Simulation summary

compound; symmetry; case; theory; remark; result; observed
Ni₃CoTa₂; R3̄m, rhombohedral; -; DFT (LDA); -; calculated energy band gap 0.00 eV; -
GdSiO; C2/m, monoclinic; +2% strain along [112̄0], no Poisson relaxation; DFT (PBEsol); -; magnetization M 0.00 μB/atom; -
HgCd₂Se₂Te; P3m1, trigonal; -; PET-MAD-S 1.6 (machine-learned potential); -; bulk modulus K 44 GPa; -
PbCsCO₃F; P6̄m2, hexagonal; -; vdW-DF-cx; doubtful: it includes the strain energy of another functional's geometry; E_f -1.94 eV/atom; -
BiFePbSrO₆; F4̄3m, cubic; -; PBEsol+U; not the ground state; highest spin magnetic moment among all atomic sites 4.349 μB; -
RbLaSnBr6; P312; +1% biaxial strain in the (11-20) plane; DFT (r2SCAN); -; "lattice parameter a 7.778 Å; unit-cell parameter c 7.327 Å; theoretical density 3.596 g cm⁻³; mean nearest-neighbour (NN) spacing 3.016 Å; minimum distance from Sn to its nearest neighbors 2.975 Å; longest Sn–neighbour distance in the first coordination sphere 3.000 Å"; -
TiAlCo2; P4/mmm; -; EAM (force field); -; average volume per atom 13.9 Å^3/atom; -
RuBaTe; P6̄m2, hexagonal; -; PET-OMat-S (machine-learned potential); -; "G_VRH 10.89 GPa; E_VRH 30.64 GPa; C11 86.91 GPa; C12 79.34 GPa; C13 30.80 GPa; C33 64.00 GPa"; -
Dy₂O₂Se; P3̄m1, trigonal; -; DFT (r2SCAN); -; "N(E) within ~0.2 eV of EF 1.887 states/eV per atom; spin polarization near the Fermi level -100 %; highest spin magnetic moment among all atomic sites 4.864 μB"; ordered moment = 9 μB (for Dy, 1.5 K)
LaK₂CsI₆; R3, rhombohedral; -; mBEEF; -; average volume per atom 54.1 Å^3/atom; -
InGaAsSb; P3m1, trigonal; -; PBE0+SOC; -; average volume per atom 28.7 Å^3/atom; -
Ga5P4As; Imm2; -; DFT (PBEsol); -; bulk modulus K 82 GPa; -